* double perovskite ReCoCa2O6: hybrid DFT (HSE06) electronic part of the relative permittivity (ε_el) 5.12, real part of the refractive index 2.26, birefringence 0.056, sub-gap reflectivity R 0.150, α_el 16.0 Å³ per formula unit
* Al2ZnTe3Se (P1, no. 1): r2SCAN and r2SCAN+rVV10 electronic part of the relative permittivity (ε_el) 7.00, ionic contribution to the dielectric constant 2.43, real part of the refractive index 2.65, birefringence 0.047, sub-gap reflectivity R 0.204, α_el 32.0 Å³ per formula unit
* SrMgSnP2O8 (P-1, no. 2): DFT (r2SCAN) electronic part of the relative permittivity (ε_el) 2.90, ionic contribution to the dielectric constant 6.15, real part of the refractive index 1.70, birefringence 0.047, sub-gap reflectivity R 0.067, α_el 17.6 Å³ per formula unit
* VLiSi2O6 pyroxene: r2SCAN+U and HSE06 electronic part of the relative permittivity (ε_el) 3.09, ionic contribution to the dielectric constant 5.46, real part of the refractive index 1.76, birefringence 0.056, sub-gap reflectivity R 0.076, α_el 10.2 Å³ per formula unit
* Ag2SiS3 (Cc): hybrid DFT (HSE06) electronic part of the relative permittivity (ε_el) 5.73, real part of the refractive index 2.39, birefringence 0.087, sub-gap reflectivity R 0.169, α_el 18.6 Å³ per formula unit
* SrMg2Al2N4 (Cm): hybrid DFT (HSE06) electronic part of the relative permittivity (ε_el) 4.67, real part of the refractive index 2.16, birefringence 0.057, sub-gap reflectivity R 0.135, α_el 14.6 Å³ per formula unit
* MnCO7S (P21/m, no. 11): r2SCAN+U+rVV10 and HSE06 (remark: has imaginary modes) electronic part of the relative permittivity (ε_el) 3.32, real part of the refractive index 1.82, birefringence 0.260, sub-gap reflectivity R 0.085, α_el 12.3 Å³ per formula unit, highest polar longitudinal optical phonon frequency 1784 cm^-1
* FeMg2BaH8 (P-3m1, no. 164): hybrid DFT (HSE06) electronic part of the relative permittivity (ε_el) 4.00, real part of the refractive index 2.00, birefringence 0.035, sub-gap reflectivity R 0.111, α_el 14.7 Å³ per formula unit
* monoclinic BiBaO3 (C2/m, no. 12): hybrid DFT (HSE06) electronic part of the relative permittivity (ε_el) 6.97, real part of the refractive index 2.64, birefringence 0.085, sub-gap reflectivity R 0.203, α_el 13.2 Å³ per formula unit; vs expt.: electronic permittivity = 5.7
* tetragonal scheelite NbLuO4: hybrid DFT (HSE06) electronic part of the relative permittivity (ε_el) 4.28, real part of the refractive index 2.07, birefringence 0.065, sub-gap reflectivity R 0.121, α_el 8.89 Å³ per formula unit
* Sn2Hg3Ag4Se9 (P1, no. 1): r2SCAN and r2SCAN+rVV10 electronic part of the relative permittivity (ε_el) 9.30, ionic contribution to the dielectric constant 6.41, real part of the refractive index 3.05, birefringence 0.235, sub-gap reflectivity R 0.256, α_el 85.0 Å³ per formula unit
* WTaCa2N5 (Cmc21, no. 36): DFT (r2SCAN) electronic part of the relative permittivity (ε_el) 6.96, ionic contribution to the dielectric constant 24.7, real part of the refractive index 2.64, birefringence 0.547, sub-gap reflectivity R 0.203, α_el 19.1 Å³ per formula unit
* Gd4Ca3O9 (R3, no. 146): hybrid DFT (HSE06) electronic part of the relative permittivity (ε_el) 3.57, real part of the refractive index 1.89, birefringence 0.005, sub-gap reflectivity R 0.095, α_el 27.6 Å³ per formula unit
* Sn2La2O7 pyrochlore: DFT (r2SCAN) electronic part of the relative permittivity (ε_el) 4.19, ionic contribution to the dielectric constant 12.5, real part of the refractive index 2.05, birefringence 0.000, sub-gap reflectivity R 0.118, α_el 19.0 Å³ per formula unit
* AlScBa2Se5 (Cmc21, no. 36): r2SCAN and r2SCAN+rVV10 electronic part of the relative permittivity (ε_el) 5.80, ionic contribution to the dielectric constant 7.11, real part of the refractive index 2.41, birefringence 0.115, sub-gap reflectivity R 0.171, α_el 36.9 Å³ per formula unit
* Ag3NiF7 (C2/m): hybrid DFT (HSE06) electronic part of the relative permittivity (ε_el) 8.93, real part of the refractive index 2.99, birefringence 2.682, sub-gap reflectivity R 0.248, α_el 25.5 Å³ per formula unit